We ran PBEsol on ZrTa$_2$Nb$_3$N$_6$ (Cm, No. 8) (+1.5% uniaxial strain along [001], other dimensions held) and found that its density of states within about 0.4 eV of the Fermi energy is 0.280 states/eV per atom, its E$_{strained}$ − E$_{unstrained}$ is 4.326 meV per atom and its stress along the uniaxial loading direction (positive for tension) is 8.434 GPa.

We ran RPBE on Co$_3$NiSi$_8$ (Cmmm, No. 65) and found that its density of states within about 0.4 eV of the Fermi energy is 0.264 states/eV per atom.

We ran PBE on NbSiC$_2$ (P-4m2, No. 115) (Pm order with 67% unlike pairs) (remark: doubtful) and found that its density of states within about 0.4 eV of the Fermi energy is 0.587 states/eV per atom.

We ran PBEsol on Ga2NSb (P3m1) (on the lattice of Ga2NAs) and found that its density of states within about 0.4 eV of the Fermi energy is 0.260 states/eV per atom.

We ran PBE on ZrPdNi$_2$Si$_4$ (Pm, No. 6) (+3% biaxial strain in the (001) plane) and found that its density of states within about 0.4 eV of the Fermi energy is 0.433 states/eV per atom.

We ran r²SCAN+rVV10 on Ta4Nb3C7 (R3m) and found that its density of states within about 0.4 eV of the Fermi energy is 0.318 states/eV per atom.

We ran PBE+D3 on Ga$_2$AlB$_3$P$_6$ (P3m1, No. 156) and found that its density of states within about 0.4 eV of the Fermi energy is 0.266 states/eV per atom.

We ran PBE on WRu3O8 (R-3) and found that its density of states within about 0.4 eV of the Fermi energy is 0.619 states/eV per atom.

We ran LDA on Mo$_2$V$_2$S$_7$Se (Pm, No. 6) and found that its density of states within about 0.4 eV of the Fermi energy is 0.416 states/eV per atom, its largest atomic spin magnetic moment is 0.000 Bohr magnetons and its degree of spin polarisation around E$_F$ is -15.38 %.

When Sb (P4/mmm, No. 123) is calculated with PBEsol, the density of states within about 0.4 eV of the Fermi energy is 0.513 states/eV per atom.

When ordered MoSe$_{0.75}$Te$_{1.25}$ (Pm, No. 6) (at 2 GPa) is calculated with r²SCAN+D3(BJ) (remark: doubtful: the average over energy may be far from the value at the Fermi level itself, and can even change the other way), the density of states within about 0.4 eV of the Fermi energy is 0.292 states/eV per atom.

When Ag5InBiO6 (P312) is calculated with PBEsol, the density of states within about 0.4 eV of the Fermi energy is 0.167 states/eV per atom.

We ran PBE+D3(BJ) on NbW$_3$Se$_4$Te$_4$ (Pm, No. 6) (+3% shear strain between [010] and [100]) (remark: doubtful) and found that its density of states within about 0.4 eV of the Fermi energy is 0.316 states/eV per atom.

When WTaS$_4$ (P2$_1$/m, No. 11) (at 6 GPa) is calculated with PBE+D3(BJ), the density of states within about 0.4 eV of the Fermi energy is 0.325 states/eV per atom.

When Nb$_3$W$_3$Co$_6$Pt (Cm, No. 8) is calculated with AM05, the density of states within about 0.4 eV of the Fermi energy is 1.063 states/eV per atom.

When WHfIr2O8 (Pmmm) is calculated with TPSS, the density of states within about 0.4 eV of the Fermi energy is 0.405 states/eV per atom.